DFT results

We ran RPBE ΔSCF on r2SCAN+rVV10 geometries on a Si atom (bonded to 2 C and 2 Cl) of intact adsorbed SiMe2Cl2 on bare, unpassivated NiSi(010) (space group No. 62, Pnma setting, b shortest) (adsorbate coverage of 0.89 per nm²) (remark: not checked against measurements; the thin slab distorts; the surface is metastable, as it has a lower form; at best metastable, as a reacted form is lower) and found that its core-level Si 2p3/2 binding-energy shift (relative to Si bonded to 2 C and 2 Cl in gaseous SiMe2Cl2, after adding the adsorbate-free surface's work function) is -0.91 eV.
We ran RPBE ΔSCF on r2SCAN+rVV10 geometries on a Si atom (in C5H16NSi2; bonded to N and 3 C) of reacted SiMe3(NHSiMe3) (split into C5H16NSi2 (on Co) and CH3 (on Co)) on bare Co(0001) (coverage 0.68 per nm²) (remark: not checked against measurements; other products may be lower) and found that its core-level Si 2p3/2 binding-energy shift (relative to Si bonded to N and 3 C in gaseous SiMe3(NHSiMe3), after adding the adsorbate-free surface's work function) is -0.35 eV.
We ran r2SCAN ΔSCF on r2SCAN+rVV10 geometries on a Si atom (bonded to H and N, and to 3 Ru of the surface) of intact adsorbed SiH3(NMe2) on Ru(0001), with a full layer of H in fcc hollows (coverage 0.99 per nm²) (remark: not checked against measurements) and found that its core-level Si 2p3/2 binding-energy shift (relative to Si bonded to 3 H and N in gaseous SiH3(NMe2), after adding the adsorbate-free surface's work function) is -1.24 eV, its initial-state part of the Si 2p3/2 shift (relative to Si bonded to 3 H and N in gaseous SiH3(NMe2), after adding the adsorbate-free surface's work function) is 1.83 eV and its final-state (screening) part of the Si 2p3/2 shift (relative to Si bonded to 3 H and N in gaseous SiH3(NMe2), after adding the adsorbate-free surface's work function) is -3.07 eV.
When a Si atom (in a molecule with no bond to the surface; bonded to F and 3 C) of intact adsorbed SiMe3F on amorphous SiO2 with 4.1 OH per nm² (coverage 0.69 per nm²) is calculated with r2SCAN ΔSCF on r2SCAN+rVV10 geometries (remark: not checked against measurements; one small patch, and a learned potential made the glass; the surface is metastable, as it has a lower form), the core-level Si 2p3/2 binding-energy shift (relative to Si bonded to F and 3 C in gaseous SiMe3F) is -0.46 eV, the initial-state part of the Si 2p3/2 shift (relative to Si bonded to F and 3 C in gaseous SiMe3F) is 0.31 eV and the final-state (screening) part of the Si 2p3/2 shift (relative to Si bonded to F and 3 C in gaseous SiMe3F) is -0.77 eV.
When a Si atom (in Cl2Si; bonded to 2 Cl, and to 2 O of the surface) of the adsorbed product of the step SiCl3* → SiCl2* + Cl* (earlier: Si2Cl6 dissociates at its bond to SiCl3; SiCl3 = trichlorosilyl) on bare w-ZnO(10-10) (adsorbate coverage of 0.75 per nm²) is calculated with HSE06 ΔSCF on r2SCAN+rVV10 geometries (remark: not checked against measurements; the product may have lower forms), the Si 2p3/2 binding energy shift relative to Si bonded to 3 Cl and Si in gas-phase Si2Cl6 is -1.16 eV.
We ran RPBE ΔSCF on r2SCAN+rVV10 geometries on a Si atom (bonded to 3 O and C) of intact adsorbed SiPh(OMe)3 on bare Mo(110) surface (adsorbate coverage of 0.65 per nm²) (remark: not checked against measurements) and found that its core-level Si 2p3/2 binding-energy shift (relative to Si bonded to 3 O and C in gaseous SiPh(OMe)3, after adding the adsorbate-free surface's work function) is -0.11 eV.
When a Si atom (in SiH2; bonded to 2 H, and to N and Si of the surface) of reacted Si2H6 (split into SiH2 (on N and Si), H (on Si) and SiH3 (on N and Si)) on bare β-Si3N4(0001) (coverage 0.67 per nm²) is calculated with r2SCAN ΔSCF on r2SCAN+rVV10 geometries (remark: not checked against measurements; the surface is metastable, as it has a lower form; other products may be lower), the Si 2p3/2 binding energy shift relative to Si bonded to 3 H and Si in gas-phase Si2H6 is -0.35 eV, the Si 2p3/2 BE shift due to initial-state effects (ref. Si bound to 3 H and Si in Si2H6 vapour) is 1.10 eV and the final-state contribution to the Si 2p3/2 core-level shift relative to Si bonded to 3 H and Si in gas-phase Si2H6 is -1.45 eV.
We ran r2SCAN ΔSCF on r2SCAN+rVV10 geometries on a Si atom (in ClH2Si; bonded to 2 H and Cl, and to 4 Cu of the surface) of the adsorbed product of the step SiH2Cl2 → SiH2Cl* + Cl* on bare Cu(100) surface (adsorbate coverage of 0.99 per nm²) (remark: not checked against measurements; the product may have lower forms) and found that its Si 2p3/2 CLS (reference: Si bonded to 2 H and 2 Cl in SiH2Cl2 gas, adsorbate-free surface WF added) is -3.74 eV, its ΔE_B(Si 2p3/2), initial-state part (vs. Si bound to 2 H and 2 Cl in gas-phase SiH2Cl2, adsorbate-free surface WF added) is -0.29 eV and its final-state (screening) part of the Si 2p3/2 shift (relative to Si bonded to 2 H and 2 Cl in gaseous SiH2Cl2, after adding the adsorbate-free surface's work function) is -3.45 eV.
We ran r2SCAN ΔSCF on r2SCAN+rVV10 geometries on a Si atom (bonded to 3 H and Cl) of intact adsorbed SiH3Cl on Ir(111)-(2×2) with 0.25 ML of O in fcc sites (adsorbate coverage of 0.98 per nm²) (remark: not checked against measurements; at best metastable, as a reacted form is lower) and found that its ΔBE(Si 2p3/2) vs. Si bonded to 3 H and Cl in SiH3Cl(g) (adsorbate-free surface work function added) is -1.18 eV, its initial-state part of the Si 2p3/2 shift (relative to Si bonded to 3 H and Cl in gaseous SiH3Cl, after adding the adsorbate-free surface's work function) is 1.08 eV and its final-state (screening) part of the Si 2p3/2 shift (relative to Si bonded to 3 H and Cl in gaseous SiH3Cl, after adding the adsorbate-free surface's work function) is -2.26 eV.
We ran RPBE ΔSCF on r2SCAN+rVV10 geometries on a Si atom (in C6H14NSi; bonded to N, and to 3 Pd of the surface) of reacted SiH3(NiPr2) (split into C6H14NSi (on Pd) and 3 × H (on Pd)) on bare Pd(111) surface (adsorbate coverage of 0.95 per nm²) (remark: not checked against measurements; other products may be lower) and found that its ΔBE(Si 2p3/2) vs. Si bonded to 3 H and N in SiH3(NiPr2)(g) (adsorbate-free surface work function added) is -1.56 eV.